Computed values

crystal  space group  measured  theory  remark  result
Co7ZnN2  Fm-3m  -  DFT-r2SCAN  -  largest atomic moment 2.16 μB; magnetisation 1.22 T; size of the spin polarisation at Fermi level 57 %; lead of parallel spins over the best other order 96 meV per magnetic atom
monoclinic V3Ni7  C2/m  -  DFT-r2SCAN  -  largest atomic moment 0.96 μB; magnetisation 0.32 T; size of the spin polarisation at Fermi level 24 %; lead of parallel spins over the best other order 5 meV per magnetic atom
L21 Co2MnSn  -  ordered moment 3.6 μB (L2_1, for Mn); Co2MnSn (Fm-3m): saturation magnetisation 0.993 T (298 K, effective magnetisation, includes small anisotropy contribution; 100 nm film, ferromagnetic resonance)  r2SCAN+rVV10  -  largest atomic moment 3.38 μB; magnetisation 1.16 T; size of the spin polarisation at Fermi level 34 %; lead of parallel spins over the best other order 108 meV per magnetic atom
monoclinic La6N5  C2/m  -  r2SCAN+rVV10  -  largest atomic moment 0.03 μB; magnetisation 0.06 T; size of the spin polarisation at Fermi level 1 %
YCoCu  Imma  -  DFT-r2SCAN  -  largest atomic moment 1.53 μB; magnetisation 0.00 T; size of the spin polarisation at Fermi level 0.00 %; lead of parallel spins over the best other order -11 meV per magnetic atom
orthorhombic KFeF4  Cmcm  -  r2SCAN+U  -  largest atomic moment 4.03 μB; magnetisation 0.00 T; lead of parallel spins over the best other order -96 meV per magnetic atom
monoclinic Ti2FeSi2  C2/m  -  DFT-r2SCAN  -  largest atomic moment 1.06 μB; magnetisation 0.00 T; size of the spin polarisation at Fermi level 0.00 %; lead of parallel spins over the best other order -19 meV per magnetic atom
triclinic LiAg6F12  P-1  -  DFT-r2SCAN  -  largest atomic moment 0.54 μB; magnetisation 0.13 T; lead of parallel spins over the best other order -6 meV per magnetic atom
tetragonal CaCr4C4  I4/m  -  DFT-r2SCAN  -  largest atomic moment 0.73 μB; magnetisation 0.36 T; size of the spin polarisation at Fermi level 12 %; lead of parallel spins over the best other order 8 meV per magnetic atom
ZnNi2O4  I41/amd  -  DFT-r2SCAN  the magnetic order is undecided  largest atomic moment 0.86 μB; magnetisation 0.34 T; size of the spin polarisation at Fermi level 100 %; lead of parallel spins over the best other order 5 meV per magnetic atom
hexagonal TiNb3S6  P6322  -  DFT-r2SCAN  the magnetic order is undecided  largest atomic moment 0.78 μB; magnetisation 0.06 T; size of the spin polarisation at Fermi level 74 %; lead of parallel spins over the best other order 2 meV per magnetic atom
trigonal TaV3Ga2C2  P3m1  -  DFT-r2SCAN  the magnetic order is undecided  largest atomic moment 0.20 μB; magnetisation 0.03 T; size of the spin polarisation at Fermi level 1 %; lead of parallel spins over the best other order 1 meV per magnetic atom